Simulation summary

a mean-field microkinetic model on optB88-vdW//rev-vdW-DF2 (worse than guessing on published processes) predicts that thermal ALD of Mo$_{5}$Si$_{3}$ on Si-terminated Mo$_{5}$Si$_{3}$(110) using MoH2Cp2 and SiH$_{2}$I$_{2}$ dosed in that order (doses: 10 Pa for 2 s then 100 Pa for 10 s, with 5 s purges) (remark: this model missed its lab check; the model has no sink for the precursor's carbon, so any that stays limits growth; some by-products' volatility is assumed; no growth of Mo5Si3, with solid SiC favoured; that may be false, as this functional puts deposition too far uphill) has a net Mo GPC at 400 °C of 0.00 atoms/nm² and a net Si GPC at 400 °C of 0.00 atoms/nm².

a mean-field microkinetic model on optB88-vdW//rev-vdW-DF2 (worse than guessing on published processes) gives thermal Mo$_{3}$Si ALD on Si-terminated Mo$_{3}$Si(110) with Mo(N(CH$_{3}$)$_{2}$)4 as the molybdenum precursor and Si$_{3}$H$_{8}$ as the subsequent co-reactant (doses: 10 Pa for 2 s then 100 Pa for 10 s, with 5 s purges) (remark: this model missed its lab check; growth from the precursor alone may be false; the model has no sink for the precursor's carbon, so any that stays limits growth; saturation is unsure, as dense layers rebuild the surface; unlimited, CVD-like growth from an endless supply of gas, off the film's composition, with solid C favoured; the precursor alone deposits more if its residues can form a compound; not yet steady) a net Mo GPC at 200 °C of 0.34 atoms/nm² and a net Si GPC at 200 °C of 0.69 atoms/nm².

a mean-field microkinetic model on rev-vdW-DF2 (worse than guessing on published processes) predicts that Mo$_{2}$N thermal ALD using MoOCl$_{4}$ first, NH$_{3}$ second and H$_{2}$ third, on the Mo/N-terminated β-Mo$_{2}$N(001) substrate (doses: 10 Pa for 2 s then 100 Pa for 10 s then 100 Pa for 10 s, with 5 s purges) (remark: this model missed its lab check; the model lacks some of a nitride's states, so a lack of growth may be false; saturation is unsure, as dense layers rebuild the surface; no growth of Mo2N; that may be false, as this functional puts deposition too far uphill) has a net Mo GPC at 400 °C of -0.037 atoms/nm² and a net N GPC at 400 °C of -0.018 atoms/nm².

a mean-field microkinetic model on optB88-vdW//rev-vdW-DF2 (worse than guessing on published processes) predicts that thermal ALD of Mo on Mo(111) from MoO2(acac)2, then Al(CH3)3 (doses: 10 Pa for 2 s then 100 Pa for 10 s, with 5 s purges, acac: acetylacetonate) (remark: this model missed its lab check; the precursor already loosens a ligand as it lands; the model has no sink for the precursor's carbon, so any that stays limits growth; no growth of Mo, with solid C favoured; that may be false, as this functional puts deposition too far uphill) has a net Mo GPC at 100 °C of 0.00 atoms/nm², a net Mo GPC at 200 °C of 0.00 atoms/nm², a net Mo GPC at 300 °C of 0.00 atoms/nm² and a net Mo GPC at 400 °C of 0.00 atoms/nm².

a mean-field microkinetic model on RPBE//rev-vdW-DF2 (worse than guessing on published processes) predicts that MoO$_{2}$Cl$_{2}$/SiH$_{4}$/H$_{2}$ thermal ALD of MoSi$_{2}$ on Mo/Si-terminated tetragonal MoSi$_{2}$(110) (doses: 10 Pa for 2 s then 100 Pa for 10 s then 100 Pa for 10 s, with 5 s purges) (remark: this model missed its lab check; self-limited growth, with solid SiO2 favoured) has a net Mo GPC at 300 °C of 3.0 atoms/nm², a net Si GPC at 300 °C of 5.9 atoms/nm², a net Mo GPC at 400 °C of 4.2 atoms/nm² and a net Si GPC at 400 °C of 8.5 atoms/nm².